r²SCAN-D4//ωB97X-D3(BJ) gives the gas-phase dissociative ionization e⁻ + n-C3F7 → C3F6 + F⁺ + 2 e⁻ (parent molecule: heptafluoropropyl radical) (remark: not checked against measurements) a thermochemical threshold energy at 0 K of 20.24 eV. r²SCAN + Landauer transport gives magnesium at a Σ5 coincidence-site-lattice symmetric tilt boundary in fcc Rh, (210) plane and [001] tilt axis (substitutional at Rh site, 6.19 solute atoms/nm²) (remark: this method missed its lab check on pure metals' clean boundaries; may not be converged) a specific resistance added to the clean boundary's of 0.284 fΩ m², a specific resistance of 0.593 fΩ m², a mean electron reflection probability of 58.3 % and a Landauer conductance per area of 0.9830 ×10¹⁵ S/m². PBE0-D3(BJ) predicts that the gas-phase reaction SbH2(OSiMe3) → SbH + SiMe3(OH) has a magnitude of the transition state's imaginary frequency of 1561 cm-1, a Sb-H distance in the transition state (breaking bond) of 1.817 Å, a Sb-O distance in the transition state (breaking bond) of 2.163 Å and a O-H distance in the transition state (forming bond) of 1.336 Å. transition-state theory on r²SCAN+rVV10 gives the reaction O-H* + HfCp(OMe)3 → O-Hf(C5H5)(OMe)2* + MeOH (HfCp(OMe)3 = (cyclopentadienyl)trimethoxohafnium) on a-Ta2O5 (4.7 OH/nm²) (1.27 nm² slab cell, gas phase at 10 Pa) (remark: this method missed its lab check on sticking probabilities; includes a rearrangement of the surface; one patch of a glass that a learned potential made; the slab has a lower form; with estimated vibrations) a Arrhenius activation energy of the reaction from the adsorbed state (250 °C) of 0.58 eV, a log10 of the prefactor of the reaction from the adsorbed state in s⁻¹ (250 °C) of 14.2 and a log10 of the rate constant of the reaction from the adsorbed state in s⁻¹ (250 °C) of 8.6. rev-vdW-DF2 predicts that the elementary step CCN* → CN* + C* on RhAl(110) with mixed Al/Rh termination (remark: the surface itself rearranges; a lower path, on which other bonds change too, may exist) has a C-C distance in the transition state (breaking bond) of 1.99 Å, a magnitude of the transition state's imaginary frequency (rigid slab) of 253 cm-1, a net Bader charge on the adsorbate in the transition state of -1.27 e and a zero-point correction to the forward barrier of -0.06 eV. r²SCAN+rVV10 predicts that the band of the Al-F stretch of F bonded to Al (the lower in wavenumber of 2 such; 2 modes per cell) on amorphous Al2O3 surface with 7.2 fluorine atoms per square nanometer (cell area 1.1 nm²) (remark: such values missed their lab check in r2SCAN+rVV10; one small patch, and a learned potential made the glass) has a harmonic wavenumber of the band's lowest mode of 842 cm-1 and a harmonic wavenumber of the band's highest mode of 867 cm-1. PBEsol (partly with r²SCAN force constants) + T-matrix and Boltzmann transport predicts that Sn substituting for Hf (SnHf) in baddeleyite-type hafnia (-2 charge state, excluding phonon scattering by free carriers, isotropic average) (remark: the same calculation in r2SCAN missed its lab check on dopants that give free carriers; the defect's scattering is probably a little low; the host's anharmonic force constants fit less well than usual) has a lattice thermal conductivity at 300 K (1e17 defects/cm³) of 13.1 W/(m K), a lattice thermal conductivity at 300 K (1e18 defects/cm³) of 13.1 W/(m K), a lattice thermal conductivity at 300 K (1e19 defects/cm³) of 12.9 W/(m K), a lattice thermal conductivity at 300 K (1e20 defects/cm³) of 11.0 W/(m K) and a lattice thermal conductivity at 300 K (1e21 defects/cm³) of 5.95 W/(m K). PBE0-D3(BJ) on r²SCAN+rVV10 geometries predicts that the reaction Si-CH3 + NH3 → Si-NH2 + CH4 of one molecule with one Si-CH3 bond in organosilicate glass (SiCOH) with one methyl group to three Si (modelled as Si30C10O55H30) (at one 1.84 Å bond picked for a low transition state, with the attacked Si bonded to 3 O and 1 C, and the leaving C to 3 H and 1 Si at angles of 107°, 113° and 114° to the bond) (remark: the glass is a bond-switching model) has a computed gap of the cell at Γ (before the molecule comes) of 8.08 eV, a computed gap of the cell at Γ (with the molecule beside it, before it reacts) of 6.52 eV, a computed gap of the cell at Γ (at the transition state) of 5.89 eV and a computed gap of the cell at Γ (in the product) of 6.91 eV.